Within GGA-PBE, Hg at the Al position (Hg_Al) in In2AlAs3 (I-4m2) (1 out of 5) is found to have a substitution energy of 1.57 eV.
Within GGA-PBEsol, the (100) surface of rutile VO2 (P42/mnm) (11.3 Å film) is found to have a net spin moment of 0.33 μ_B/atom.
Neutral H at an interstitial site (H_i) in beta-InCl (Cmcm) (supercell of 24 atoms, under chlorine-rich conditions) was studied in r²SCAN+rVV10 (remark: doubtful), where its E_form equals 1.13 eV.
Within optB86b-vdW, Mg at the Li position (Mg_Li) in LiC (Immm) (1 out of 16) (remark: doubtful: it includes the strain energy of another functional's geometry) is found to have a substitution energy of 1.10 eV.
Sn at the As position (Sn_As) (next to 1 Al and 3 Ga) in CuPt-ordered Ga0.5Al0.5As (1 out of 14) was studied in r²SCAN (remark: doubtful: it includes the strain energy of another functional's geometry), where its substitution energy equals 2.20 eV.
Na2NiCl4 (Pbam) was studied in revPBE, where its net spin moment equals 0.29 μ_B/atom.
Within GGA-PBE, Pb at the Al position (Pb_Al) (site 1 of 2) in ordered In0.4Ga0.2Al0.4Sb (Cm) (1 out of 6) (remark: doubtful) is found to have a substitution energy of 0.73 eV.
Within optB88-vdW, the (001) surface of TiGeO4 (P21/c) (4.9 Å film) (remark: doubtful: it includes the strain energy of another functional's geometry) is found to have a γ_surf of 1.21 J/m^2.
An ultrathin sheet of GeSb2Te4 (R3m) (1-layer-thick film) was studied in HSE06 (remark: doubtful), where its EA equals 4.99 eV.
TaNbO5 (Cm) was studied in PBEsol+U, where its theoretical energy band gap equals 2.12 eV.
BaMn2P2 (I4/mmm) was studied in vdW-DF-C09, where its net spin moment equals 0.53 μ_B/atom.
LaRh3B2 (P6/mmm) was studied in revPBE, where its D(E) averaged from about 0.4 eV below to about 0.4 eV above EF equals 0.456 states/eV per atom.